When an As_Se center in Cd2SnS2Se (P3m1, #156) (substituted fraction x = 1/4) is calculated with hybrid DFT (HSE06), the calculated HOMO-LUMO gap is 0.000 eV.

We ran hybrid DFT (HSE06) on K3VO8 (I-42m) and found that its calculated HOMO-LUMO gap is 3.058 eV.

We ran TM on Sb12Se2Te21 (P1, #1) (closely spaced dopants) and found that its calculated HOMO-LUMO gap is 0.000 eV.

We ran SOGGA on N substituting for P (site 8 of 8) in InGa7P8 (R3m) (1 in 24) and found that its calculated HOMO-LUMO gap is 0.194 eV.

We ran HSE03 on an As_S center in BaIn2S2Se2 (Cccm, #66) (substituted fraction x = 1/8) and found that its calculated HOMO-LUMO gap is 1.134 eV, its cell spin magnetic moment is 1 μ_B and its largest on-site spin moment is 0.484 μ_B.

When a Cd_Li center in antifluorite lithium oxide (2.5% Cd substitution) is calculated with revM11, the calculated HOMO-LUMO gap is 6.071 eV, the cell spin magnetic moment is 1 μ_B and the largest on-site spin moment is 0.247 μ_B.

When a Mo_Sn center in rutile tin dioxide (substituted fraction x = 1/8) is calculated with hybrid DFT (HSE06), the calculated HOMO-LUMO gap is 1.012 eV, the cell spin magnetic moment is 2 μ_B and the largest on-site spin moment is 1.706 μ_B.

When an Ir_Ru center in B20 RuGe (substituted fraction x = 1/16) is calculated with r2SCAN+D3(BJ), the calculated HOMO-LUMO gap is 0.000 eV.